ScOF (P41212); r²SCAN; shortest Sc–O bond length: 1.95 Å; shortest Sc–F bond length: 2.13 Å
C6H8N2OS (P21/c); r2SCAN+rVV10; shortest H–N bond length: 1.02 Å; shortest C–H bond length: 1.08 Å; shortest C–O bond length: 1.21 Å; shortest C–N bond length: 1.34 Å; shortest C–S bond length: 1.67 Å
ZnInGaTe2S2 (C2); r2SCAN+rVV10; shortest Ga–S bond length: 2.31 Å; shortest Zn–S bond length: 2.36 Å; shortest In–S bond length: 2.52 Å; shortest Ga–Te bond length: 2.59 Å
Sc8C3NS4 (R-3m); r²SCAN; shortest Sc–C bond length: 2.32 Å; shortest Sc–N bond length: 2.33 Å; shortest Sc–S bond length: 2.61 Å
Ba3WN4 (Pbca, #61); r²SCAN; shortest W–N bond length: 1.86 Å; shortest Ba–N bond length: 2.69 Å
Au2GaBr6 (C2/c); r2SCAN+rVV10; shortest Ga–Br bond length: 2.29 Å; shortest Au–Br bond length: 2.47 Å
Ba2PtZn3Ge4 (P-4m2, #115); r²SCAN; shortest Pt–Ge bond length: 2.59 Å; shortest Zn–Ge bond length: 2.59 Å; shortest Ba–Zn bond length: 3.44 Å
Co3Ir (Pmmn, #59); r²SCAN; first-neighbor distance r(Co–Co): 2.50 Å; shortest Co–Ir bond length: 2.55 Å